{"compound": "low quartz (silicon(IV) oxide)", "system": "substitutional carbon impurity at the oxygen site next to a substitutional carbon impurity at the silicon site, charge +1, spin 1/2, about C1 symmetry, nucleus: O with 1 C at 1.28 Å and 1 Si at 1.70 Å, 2.31 Å from the atom with the most spin", "method": "r2SCAN on HSE06 geometries", "remark": "in a test radical the isotropic part was over 25% off the all-electron value", "isotropic hyperfine parameter a for ¹⁷O [MHz]": -27.9, "anisotropic ¹⁷O hyperfine coupling constant b (A∥ = a + 2b) [MHz]": -9.23}
{"compound": "monoclinic hafnium dioxide", "system": "substitutional tin impurity at the hafnium site, charge -1, spin 1/2, about C1 symmetry, nucleus: O with 3 Hf at 2.11 to 2.18 Å, 2.51 Å from the atom with the most spin", "method": "DD-PBE0 on HSE06 geometries", "remark": "this charge is never the stable one", "isotropic hyperfine parameter a for ¹⁷O [MHz]": -35.8, "anisotropic ¹⁷O hyperfine coupling constant b (A∥ = a + 2b) [MHz]": -6.38, "oxygen-17 quadrupole coupling constant (QCC) [MHz]": 1.12, "spin-up minus spin-down electron count in the atom's Voronoi cell [electrons]": 0.051}